crystal, symmetry, method, bulk modulus K [GPa]
Hf2S, P63/mmc, r²SCAN+rVV10, 143
CuCd3AlTe5, C2221, r²SCAN+rVV10, 48
Y6RuZn5, Cmmm, DFT-r2SCAN, 72
BaNi4O8, P-1, r²SCAN+U, 94
SrRh2B2, Fddd, DFT-r2SCAN, 152
Pd2Se, Pnma, DFT-r2SCAN, 110
double perovskite Sr2CuTeO6, -, r²SCAN+U+rVV10, 140
Mg3In5, I4/mmm, r²SCAN+rVV10, 48
Ca2Ni3Ga5, Ibam, DFT-r2SCAN, 89
TcCo5Al4, P4/mmm, DFT-r2SCAN, 180
AlV3O9, C2/c, r²SCAN+rVV10, 49
Dy2Ni2Cu, Immm, DFT-r2SCAN, 102
HfTa4Mo5, P4/mmm, DFT-r2SCAN, 219
Na3Cu2H6, I4/mmm, DFT-r2SCAN, 46
Zr6ZnGa, Fm-3m, DFT-r2SCAN, 100
α-Na2MoO4, -, r²SCAN+rVV10, 64
La2Cu2O5, Pbam, DFT-r2SCAN, 136
LaV3O9, C2221, DFT-r2SCAN, 39
NaSi2N3, Cmc21, DFT-r2SCAN, 200
Pd4PbGeAs2, Pm, r²SCAN+rVV10, 113
GdAuAl2, Cmcm, DFT-r2SCAN, 101
LaAu7Al5, Imm2, DFT-r2SCAN, 111
SrSmAlO4, I4mm, DFT-r2SCAN, 169
U3Ge, Pm-3m, DFT-r2SCAN, 136